Simulation summary

With r2SCAN + harmonic transition-state theory, we obtain for an excess carbon atom in a-W2C (averaged over cells, tunneling neglected) (remark: not checked against measurements; an unconverged hop may be higher; mostly host atoms move at a saddle, so the prefactor is poor; exchange with the host's own atoms wasn't searched, and may be easier; for H in metallic glasses such barriers are mostly above the measured ones; a learned potential made the glass; may be off by several orders of magnitude) a log10 diffusivity (m²/s, 25 °C) of -49.2, a log10 diffusivity (m²/s, 100 °C) of -40.6 and a log10 diffusivity (m²/s, 400 °C) of -25.4.
With r2SCAN with a full core hole, we obtain for an O atom (neighbours In at 2.09 Å (which has 5 O), In at 2.19 Å (5 O), In at 2.25 Å (6 O)) in amorphous In-Zn oxide (In:Zn = 5:1) (defect-free, quenched sample 5, 1 eV broadening, energy scale calibrated to ZnO's measured peak) (remark: not checked against measurements; a learned potential made the glass) an O K-edge XANES peak height (absolute cross section, peak 1 of 4) of 0.98 Mb, an O K-edge absorption cross section at the 2nd of 4 peaks of 0.71 Mb, an O K-edge XAS peak height (absolute cross section, 3rd of 4 peaks) of 0.54 Mb and a cross section at the 4th of 4 maxima in the O K-edge XANES of 0.42 Mb.
With BEEF-vdW on rev-vdW-DF2 geometries, we obtain for an ordered monolayer of the carboxylic acid C12H24O2 (R-COOH → RCOO* + H*, R = undecyl, H* on a surface anion) on adsorbate-free GaN(10-10) (remark: this kind of calculation missed its lab check) a SAM packing density with the lowest energy per adsorbate (2.43 vs 3.04 vs 4.06) of 3.04 molecules/nm².
Calculations on substitutional Mg at the Ti site 0.2 Å below the Si/Ti-terminated Ti5Si3(0001) surface with rev-vdW-DF2 yield a signed vertical distance of Mg above the clean slab's top atoms of 0.04 angstrom, a distance of Mg from the ideal lattice position of 0.24 angstrom, a Mg–Si nearest-neighbour distance of 2.64 angstrom, a Mg–Ti nearest-neighbour distance of 3.06 angstrom, a Bader effective charge of Mg of 1.35 e and a maximum host-atom displacement of 0.16 angstrom.
Calculations on SiH3F(ads) → SiH3(ads) + F(ads) on CoSi2(110) with mixed Co/Si termination with RPBE//rev-vdW-DF2 (remark: it probably has a faster way to split; only an estimate, as no saddle converged; a reactant or product has no intact minimum) yield an energy of the activated complex relative to the reactant in the gas phase of 0.17 eV.
Calculations on F-doped anatase TiO2 (I41/amd) with 1.56% of the O sites substituted (9.1×10²⁰ cm⁻³) (neutral dopants arranged periodically, fixed undoped r2SCAN cell, without spin-orbit interaction) with r2SCAN meta-GGA (remark: the same calculation in HSE06 missed its lab check) yield a m*_opt (undoped host, rigid bands, same electron concentration) of 0.878 m0 and an unscreened free-carrier plasma energy from rigid filling of the undoped host's conduction bands to the same electron concentration of 1.20 eV.
Calculations on rocksalt MgO with 4 B_Mg and 2 V_Mg per 16 f.u. (space group Cm, lowest-energy configuration sampled, fully relaxed at zero pressure) with r2SCAN+rVV10 (remark: not checked against measurements; the rock-salt cell is partly reconstructed) yield an effective coordination number (ECoN) of B of 3, a maximum displacement d_max of B from its ideal site of 1.00 angstrom and a maximum displacement d_max of O from its ideal site of 0.57 angstrom.
With r2SCAN+rVV10, we obtain for an isolated Mg adatom on TiN(111) with O adsorbed at full coverage on the would-be N sites of the next layer (unreacted with the surface) (remark: this method missed its lab check; an idealized termination) a −E_ads, relative to the free atom (positive for stable adsorption) of 2.77 eV.
Calculations on a Si atom (in SiH3; bonded to 3 H, and to O of the surface) of reacted SiH4 (split into SiH3 (on O) and H (on Zn)) on hydroxylated wz-ZnO(0001) (5.6 μ-OH nm⁻²) (surface concentration Γ = 0.92 nm⁻²) with r2SCAN ΔSCF on r2SCAN+rVV10 geometries (remark: its lab check passed, but had no case like this; the slab has an unscreened polarization field; the slab's own field lowers the top's lines by roughly 0.2 eV against the substrate's; other products may be lower) yield a BE(Si 2p3/2) relative to E_vac of the surface prior to adsorption (single-line experimental calibration) of 103.88 eV.
With HSE06 on r2SCAN geometries, we obtain for an O atom (bonded to 3 Ga at 1.80 to 1.96 Å) in glassy Ga2O3 (quenched sample no. 6, free of defects) (remark: such values missed their lab check; a learned potential made the glass) an oxygen-17 quadrupolar coupling C_Q of 5.00 MHz.
Calculations on a Co atom (bonded to 4 C and Co, and to 2 Al of the surface) of intact adsorbed dicobalt hexacarbonyl tert-butylacetylene on pristine RuAl (110) facet (surface concentration Γ = 1.00 nm⁻²) with PBEsol ΔSCF on r2SCAN+rVV10 geometries (remark: not checked against measurements; partly dissociated, with a bond stretched by over 18%; at best metastable, as a reacted form is lower; less sure for a transition metal in a compound) yield a core-level Co 2p3/2 binding-energy shift (relative to Co bonded to 5 C and Co in gaseous CCTBA, after adding the adsorbate-free surface's work function) of -3.15 eV.
Calculations on a Ga atom (bonded to 4 O at 1.84 to 1.90 Å) (the higher in coupling of 2 such) in amorphous ternary oxide containing indium and gallium in a mole ratio of 1 to 2 (quenched sample no. 4, free of defects) with r2SCAN meta-GGA (remark: such values missed their lab check; a learned potential made the glass) yield a ⁷¹Ga quadrupolar coupling constant C_Q of 17.3 MHz and an EFG asymmetry parameter η of 0.28.
With HSE06+D3(BJ), we obtain for a (V_S + 2H) defect near the interface of amorphous HfO2 with a MoS2 monolayer (d = 1.5 Å from interface 1 into ML MoS2) (remark: one site in one model; the passivant doesn't stay bonded at the defect; its depth differs with its charge; not checked against measurements) a binding energy (positive if bound) relative to 2 free H atoms (Fermi level at the VBM of monolayer MoS2) of 9.25 eV and a binding energy (positive if bound) relative to 2 free H atoms (Fermi level at mid-gap of monolayer MoS2) of 7.31 eV.
With RPBE on r2SCAN geometries, we obtain for indium diffusing by the vacancy mechanism in niobium trialuminide [I4/mmm] (Al-site substitutional–vacancy pair, vacancy also on the Al site) (remark: not checked against measurements) a solute–vacancy binding energy (positive = attractive) of 0.16 eV.
Calculations on the point defect Mo_Sc in ScAl [Pm-3m] (chemical potentials bounded by the elemental phases or spontaneous vacancy formation, competing compounds not considered) with PBEsol on r2SCAN geometries (remark: not checked against measurements) yield a Mo impurity formation energy in the Sc-rich limit, referenced to bulk Mo of 1.74 eV and a Mo impurity formation energy in the Al-rich limit, referenced to bulk Mo of 0.80 eV.
Calculations on Si3Ge:Bi (P-4m2, [Bi] = 3.8×10²⁰ cm⁻³, 3.12% of Ge sites) (ordered alloy, periodic dopants in charge state q = 0, undoped lattice parameters from r2SCAN, w/o SOC) with LAK on r2SCAN geometries (remark: the same calculation in HSE06 missed its lab check) yield a calculated change in E_g with doping (host-like valence edge to host-like conduction edge) of -0.137 eV.